First-principles data

Formula & Symmetry & Case & Method & Remark & Result \\
\hline
tetragonal Al₂LaY & P4/mmm & - & r2SCAN & - & density of states within about 0.2 eV of the Fermi level 0.407 states/eV per atom; Drude plasma energy (mean over directions) 3.648 eV; Drude plasma energy (in the basal plane) 3.801 eV; Drude plasma energy (along c) 3.322 eV; resistivity times mean free path, ρλ (mean over directions) 22.97 10⁻¹⁶ Ω m²; resistivity times mean free path, ρλ (in the basal plane) 21.23 10⁻¹⁶ Ω m² \\
ilmenite-type MgMnO₃ & - & - & LDA & not the ground state; doubtful: it includes the strain energy of another functional's geometry & energy of formation -2.41 eV per atom \\
Ti4Zn & I4/mmm & -2.4% biaxial strain in the (100) plane & r2SCAN+D3(BJ)-ATM & - & volume 15.9 Å³ per atom \\
rhombohedral AsCa₂PS₆ & R3 & - & HSE06+BSE & - & binding energy of the lowest direct exciton 0.743 eV; refractive index at 589 nm with excitons 2.376 \\
orthorhombic CuGeO₃ & Pmma & (001) plane strained biaxially by -1% & r2SCAN+rVV10 & not the ground state & net moment 0.20 μB per atom \\
rhombohedral Ba₄CaSe₅ & R3̄m & +1.12% shear deformation between [0001] and [11̄00] & PBEsol & - & computed band gap 1.74 eV \\
cubic CaLa₂Mg & Fm3̄m & - & PBEsol & without LO-TO splitting & top optical phonon 181 cm⁻¹ \\
tetragonal CuHgLiS₄Si & I4̄ & - & r2SCAN & - & lowest optical phonon at the zone centre (negative if imaginary) 50.12 cm⁻¹ \\
orthorhombic MoSc₃ & Immm & - & r2SCAN+SOC & - & density of states within about 0.2 eV of the Fermi level 1.059 states/eV per atom; mean Fermi velocity 2.289 10⁵ m/s \\
OsBiSb & Pmn21 & - & r2SCAN & - & lowest optical phonon at the zone centre (negative if imaginary) 69.71 cm⁻¹; mean lattice thermal conductivity at 300 K 15.58 W/(m K); mean lattice thermal conductivity at 300 K with a single isotope of each element 15.77 W/(m K) \\
rhombohedral C₂O₆RbSc & R3̄ & - & PBEsol & without LO-TO splitting & top optical phonon 1406 cm⁻¹ \\
rhombohedral GePt₂SiTi₂ & R3m & - & r2SCAN & - & hole mass (harmonic mean over directions) 0.655 m_e \\
tetragonal Ag₂Rh₅ & I4/mmm & uniaxial [001] strain of +3% & PBEsol & without LO-TO splitting & top optical phonon 230 cm⁻¹ \\
tetragonal Cl₄Cs₂F₂Ge & I4/mmm & (001) plane strained biaxially by +3% & HSE06+BSE & - & binding energy of the lowest direct exciton 1.938 eV; energy of the lowest bright exciton 3.482 eV; refractive index at 589 nm with excitons 1.719 \\
monoclinic CuGaSSe & Cc & - & PET-OMAD-S (machine-learned potential) & - & volume 19.8 Å³ per atom \\
rhombohedral Cs₂O₃Pb₂ & R3̄m & - & GAM & - & hole mass (harmonic mean over directions) 0.362 m_e; shear modulus (Hill average) 12.46 GPa; Young's modulus (Hill average) 30.57 GPa; elastic constant C11 52.86 GPa; elastic constant C12 14.86 GPa \\